Calculations on LaCoGe3 (I4mm) with PBEsol yield a ΔHf of -0.69 eV per atom.

Calculations on tetragonal LaAgSb2 (P4/nmm) with vdW-DF2 yield a ΔHf of -0.64 eV per atom.

Calculations on tetragonal PtHg (P4/mmm) with vdW-DF2 yield a ΔHf of 0.26 eV per atom.

In the lab, CeO2 (Fm-3m) shows a formation enthalpy of -3.742 eV/atom (298.15 K). With vdW-DF-cx, we obtain for ceria (ceric oxide) a ΔHf of -3.55 eV per atom.